GGA-PBEsol gives a thin (100)-oriented layer of OPdSc₃ (~9 Å thick, indexed on the ordered crystal's axes, outermost Sc replaced by Bi) a mean NN distance of 2.301 Å, a height difference Δz between the highest and lowest atoms of 8.765 Å and a dNN between a substituted site and the rest of the film of 2.758 Å.
HSE06 hybrid DFT gives the (010) surface of HfIn₂O₇Si (space group Cm, no. 8) (13.2 Å slab) a mean NN distance of 1.832 Å, a film thickness measured between the outermost atomic centers of 12.54 Å and a separation of the closest pair of atoms of 1.607 Å.
HSE06 hybrid DFT gives the (100) surface of As₃In₅P₂ (space group I4̄m2, no. 119) (6.4 Å slab) a mean NN distance of 2.586 Å, a film thickness measured between the outermost atomic centers of 4.812 Å and a separation of the closest pair of atoms of 2.532 Å.
r2SCAN meta-GGA predicts that the (110) surface of PtAu4Ag4 (space group I4/mmm) (12.1 Å film) has a mean NN distance of 2.821 Å, a film thickness measured between the outermost atomic centers of 10.11 Å and a separation of the closest pair of atoms of 2.802 Å.
r2SCAN meta-GGA gives the (100) surface of GaInPSb (space group Pmm2, no. 25) (18.9 Å slab) a mean NN distance of 2.528 Å, a film thickness measured between the outermost atomic centers of 17.81 Å and a separation of the closest pair of atoms of 2.346 Å.
r2SCAN meta-GGA predicts that the (110) surface of AsLa₂Te (space group P4/mmm, no. 123) (9.4 Å slab) has a mean NN distance of 3.071 Å, a film thickness measured between the outermost atomic centers of 6.905 Å and a separation of the closest pair of atoms of 2.918 Å.
r2SCAN meta-GGA predicts that the (110) surface of Nb2FePd (space group P4/mmm) (7.9 Å film) has a mean NN distance of 2.559 Å, a film thickness measured between the outermost atomic centers of 5.982 Å and a separation of the closest pair of atoms of 2.466 Å.
GGA-PBEsol predicts that the (100) surface of iridium(IV) fluoride (space group Fdd2, no. 43) (9.4 Å slab) has a mean NN distance of 1.874 Å, a film thickness measured between the outermost atomic centers of 10.43 Å and a separation of the closest pair of atoms of 1.833 Å.
r2SCAN meta-GGA gives the (101̄0) surface of CaMgSc₂Zn₄ (space group R3̄m, no. 166) (6.8 Å slab) a mean NN distance of 2.786 Å, a film thickness measured between the outermost atomic centers of 5.953 Å and a separation of the closest pair of atoms of 2.597 Å.
r2SCAN meta-GGA predicts that the (010) surface of MoTa₂Ti (space group Immm, no. 71) (6.9 Å slab) has a mean NN distance of 2.676 Å, a film thickness measured between the outermost atomic centers of 4.520 Å and a separation of the closest pair of atoms of 2.640 Å.
GGA-PBEsol gives the (112̄0) surface of In₆MgSn₂ (space group P3̄m1, no. 164) (5.2 Å slab) a mean NN distance of 3.188 Å, a film thickness measured between the outermost atomic centers of 3.222 Å and a separation of the closest pair of atoms of 3.157 Å.
r2SCAN meta-GGA gives the (112̄0) surface of AuCu₅Sn₆ (space group R3̄, no. 148) (3.6 Å slab) a mean NN distance of 2.559 Å, a film thickness measured between the outermost atomic centers of 2.122 Å and a separation of the closest pair of atoms of 2.517 Å.
r2SCAN meta-GGA predicts that the (100) surface of Ni₂SeTe₂ (space group P1̄, no. 2) (10.9 Å slab) has a mean NN distance of 2.388 Å, a film thickness measured between the outermost atomic centers of 9.813 Å and a separation of the closest pair of atoms of 2.301 Å.
GGA-PBEsol gives the (112̄0) surface of Co₃FePd₂ (space group P3̄m1, no. 164) (7.8 Å slab) a mean NN distance of 2.416 Å, a film thickness measured between the outermost atomic centers of 6.784 Å and a separation of the closest pair of atoms of 2.293 Å.
r2SCAN meta-GGA predicts that the (112̄0) surface of BiCo₂O₆ (space group P3̄1m, no. 162) (4.9 Å slab) has a mean NN distance of 1.794 Å, a film thickness measured between the outermost atomic centers of 4.326 Å and a separation of the closest pair of atoms of 1.712 Å.
r2SCAN meta-GGA gives the (100) surface of O₅RuW (space group Pmma, no. 51) (5.8 Å slab) a mean NN distance of 1.847 Å, a film thickness measured between the outermost atomic centers of 4.565 Å and a separation of the closest pair of atoms of 1.750 Å.
r2SCAN meta-GGA gives the (001) surface of HfSbTi₂ (space group Cmcm, no. 63) (7.8 Å slab) a mean NN distance of 2.790 Å, a film thickness measured between the outermost atomic centers of 6.538 Å and a separation of the closest pair of atoms of 2.660 Å.
GGA-PBEsol predicts that a thin (101)-oriented layer of CaCu₄Zn₂ (~8 Å thick, indexed on the ordered crystal's axes, outermost Cu replaced by Au) has a mean NN distance of 2.521 Å, a height difference Δz between the highest and lowest atoms of 6.534 Å and a dNN between a substituted site and the rest of the film of 2.519 Å.
r2SCAN meta-GGA predicts that the (010) surface of Zr4Co (space group Ibam) (6.3 Å film) has a mean NN distance of 2.641 Å, a film thickness measured between the outermost atomic centers of 4.252 Å and a separation of the closest pair of atoms of 2.604 Å.
GGA-PBEsol gives the (001) surface of AgBiSn₂ (space group Cmcm, no. 63) (12.8 Å slab) a mean NN distance of 2.902 Å, a film thickness measured between the outermost atomic centers of 11.13 Å and a separation of the closest pair of atoms of 2.802 Å.
HSE06 hybrid DFT predicts that the (110) surface of BrF₂KPb (space group Cmcm, no. 63) (10.8 Å slab) has a mean NN distance of 2.572 Å, a film thickness measured between the outermost atomic centers of 9.489 Å and a separation of the closest pair of atoms of 2.288 Å.
r2SCAN meta-GGA predicts that the (001) surface of GeNb (space group P2₁3, no. 198) (7.6 Å slab) has a mean NN distance of 2.659 Å, a film thickness measured between the outermost atomic centers of 5.991 Å and a separation of the closest pair of atoms of 2.625 Å.
HSE06 hybrid DFT gives the (100) surface of actinium oxychloride (space group P4/nmm, no. 129) (4.2 Å slab) a mean NN distance of 2.585 Å, a film thickness measured between the outermost atomic centers of 3.329 Å and a separation of the closest pair of atoms of 2.348 Å.
GGA-PBEsol predicts that a thin (100)-oriented layer of As₂SrZn₂ (~8 Å thick, indexed on the ordered crystal's axes, outermost As replaced by Sb) has a mean NN distance of 2.657 Å, a height difference Δz between the highest and lowest atoms of 7.037 Å and a dNN between a substituted site and the rest of the film of 2.550 Å.